DFT results

Formula & Case & Functional & Remark & Vertical level above valence band of Si0.5Ge0.5 (charge +1 to 0) [eV] & Relaxation energy after the vertical transition (charge +1 to 0) [eV] & Mass-weighted displacement ΔQ between the charge states (+1/0) [amu^½ Å] \\
\hline
a Si vacancy near the interface of pseudomorphic Si0.5Ge0.5 on Si(001) & 3.4 Å into the Si from interface 1, at a site bonded to 4 Si & HSE06 & one site in one model; one charge is only metastable; this method missed its lab check & -0.15 & 0.16 & 7.5 \\